Q: What does r²SCAN+rVV10 give for Zr(NEtMe)4 adsorbed on bare Ru(0001) (coverage 0.63 per nm², intact) (remark: this method missed its lab check)?
A: The E$_{ads}$ (negative for stable adsorption) is -4.16 eV.

Q: What does r²SCAN-D4//PBE0-D3(BJ) give for the gas-phase reaction Al(acac)3 + NH3 → Al(NH2)(acac)2 + Hacac (acac: acetylacetonato) (remark: not checked against measurements)?
A: The enthalpy of reaction at 298 K is 134.3 kJ/mol.

Q: What does harmonic transition-state theory on rev-vdW-DF2 give for the decomposition step of surface-bound cyclic CCCH$_{2}$CH$_{2}$CCHCH$_{2}$CH$_{2}$ to cyclic CCCH$_{2}$CH$_{2}$CCCH$_{2}$CH$_{2}$ plus adsorbed H on Ir(211) (remark: this method missed its lab check on barriers; a much lower path may exist)?
A: The log10 k$_{fwd}$ (s⁻¹) at 200 °C is 0.5, the log10 k$_{fwd}$ (s⁻¹) at 300 °C is 2.9, the log10 k$_{fwd}$ (s⁻¹) at 400 °C is 4.5 and the lg(k$_{rev}$/s⁻¹) at 300 °C, site-normalised, unit coverages is 2.0.

Task: estimate the HSE06 ΔSCF result for an N atom (bonded to 3 Si at 1.71 to 1.72 Å; 3.0 Å into the amorphous Si4O5N2 from the interface) in a stack of Si$_{4}$O$_{5}$N$_{2}$ film on the Si(001) substrate (remark: atoms' shifts narrowly missed their lab check; one small model of the interface).
Answer: N 1s XPS peak shift towards higher binding energy from the average position inside the amorphous Si$_{4}$O$_{5}$N$_{2}$ -0.35 eV

Task: estimate the r²SCAN+rVV10//rev-vdW-DF2 result for MoO(OH)Br2 adsorbed on Si-terminated hexagonal MoSi2(10-11) (remark: the same calculation in rev-vdW-DF2 missed its lab check).
Answer: reaction energy to form it from solid molybdenum and gaseous HBr, H$_{2}$O and H$_{2}$ -4.14 eV

Q: What does PBEsol ΔSCF on r²SCAN+rVV10 geometries give for a surface N atom (bonded to 4 Ga; 0.8 Å below the surface's top heavy atom; N-Ga 1.91 to 1.96 Å; one of 3 alike) of GaN(0001), with H on three in four of the top Ga atoms (remark: its lab check passed, but had no case like this; the slab has an unscreened polarization field)?
A: The N 1s binding energy (referenced to the vacuum level, calibrated to one measured line) is 402.60 eV.

Task: estimate the LAK ΔSCF on r²SCAN geometries result for an In atom (neighbours O at 2.04, 2.07, 2.11 and 2.11 Å; nearest metal Zn at 3.16 Å; 3.92 Å from the defect) at an O vacancy (charge +2; the missing O was bonded to 3 Ga; nearest metals Ga at 1.7 Å, Ga at 2.1 Å, Ga at 2.7 Å, Ga at 2.7 Å and In at 3.3 Å) in amorphous InGaZnO$_{4}$ generated with a cooling rate of 3 K/ps (remark: not checked against measurements; a learned potential made the glass; includes a lasting rearrangement of the glass; without the cell's charged background, about 0.2 eV higher per unit of positive charge).
Answer: In 3d core-level shift (CLS) from the mean In binding energy in the pristine film 0.22 eV

Q: What does HSE06 ΔSCF on r²SCAN+rVV10 geometries give for a surface Si atom (bonded to 3 Si, and to N of the adsorbate; 0.4 Å below the adsorbate-free surface's top heavy atom; one of 2 alike) beside intact adsorbed ZrCp(NMe2)3 on clean Si(100)-p(2×2) surface with asymmetric dimers (coverage 0.85 per nm²) (remark: its lab check passed, but had no case like this; partly dissociated, with a bond stretched by over 18%)?
A: The Si 2p3/2 core ionization energy (relative to the vacuum level of the surface with no adsorbate, calibrated using one experimental peak) is 104.77 eV and the ΔE$_{B}$(Si 2p3/2) relative to the substrate line is 0.48 eV.

Q: What does DFT-PBEsol give for interstitial Ni in zinc blende GeSi (ordered model, neutral) (remark: rough, as an atom is too loosely held to be harmonic)?
A: The minimum principal value of the onsite force-constant tensor Φ$_{ii}$ of the nickel atom is 1.2 eV/Å², the Ni self-force constant in the principal direction of intermediate stiffness is 6.8 eV/Å² and the on-site IFC of Ni (stiffest axis) is 6.8 eV/Å².

Task: estimate the DD-RSH-CAM result for substitutional La on the C site in 3C-carborundum in F$\bar{4}$3m (remark: this charge state isn't settled).
Answer: nearest-neighbour La–Si distance, charge state +2 2.54 angstrom, off-centre displacement of the La atom at charge +2 0.83 angstrom, nearest-neighbour La–C distance, charge state +1 2.54 angstrom, off-centre displacement of the La atom at charge +1 0.82 angstrom, nearest-neighbour La–C distance, charge state 0 2.53 angstrom and off-centre displacement of the La atom at charge 0 0.82 angstrom

Q: What does rev-vdW-DF2 give for CH$_{3}$CH$_{2}$CH$_{2}$C on Si-terminated C54-TiSi$_{2}$(111)?
A: The d$_{min}$(C–Si), adsorbate C to surface Si is 1.89 angstrom, the d$_{min}$(C–Ti), adsorbate C to surface Ti is 2.24 angstrom and the maximum C-C bond length within the adsorbate is 1.55 angstrom.

Task: estimate the r²SCAN+rVV10 result for the reaction O-Si(OEt)3* + H → O-Si(OEt)2(OCHMe)* + H2 (hydrogen abstraction by a radical; following O-H* + Si(OEt)4 → O-Si(OEt)3* + EtOH; the grafted Si is bonded to one O of the surface) on OH-terminated α-cristobalite SiO$_{2}$(101) with 4.9 OH nm⁻² as single silanols (1.63 nm² cell) (remark: no other adsorption site was searched).
Answer: ZPE contribution to the adsorption energy of the intact reactant -0.01 eV

Q: What does CCSD(T)//PBE0-D3(BJ) give for the gas-phase reaction HCOOH → HCO + OH (remark: not checked against measurements)?
A: The enthalpy of reaction at 298 K is 451.1 kJ/mol.

Task: estimate the ωB97M-V//ωB97X-D3(BJ) result for gaseous SiOF2 (name: difluorooxosilicon).
Answer: O 2p weight in the hole orbital created by vertical ionization 87 %, Si 3p weight in the hole orbital created by vertical ionization 6 % and root-mean-square radius of the orbital emptied on vertical ionisation 1.0 angstrom

Task: estimate the DFT (LDA) result for wurtzite-structure GaN containing 4.17 at.% lithium and 4.17 at.% phosphorus relative to total cations (stress-free, one quasi-random Ga44Li2P2N48 cell) (remark: not checked against measurements).
Answer: κ$_{⊥}$ (static, perpendicular to c, fixed strain) 10.15 and static dielectric constant along c at fixed strain 11.11

Task: estimate the ωB97M-V/SMD//B3LYP-D4 with no outer waters result for [In(C$_{3}$H$_{4}$N$_{2}$)(H$_{2}$O)$_{5}$]³⁺ + C$_{3}$H$_{4}$N$_{2}$ ⇌ [In(C$_{3}$H$_{4}$N$_{2}$)$_{2}$(H$_{2}$O)$_{4}$]³⁺ + H$_{2}$O in water (ligand, in any protonation state: imidazole) (remark: this method missed its lab check; the method's mean absolute error on like measurements is 8.1 log units).
Answer: binding constant expressed as log10 K at 25 °C 4.5 and standard Gibbs free energy of reaction at 25 °C -25.7 kJ/mol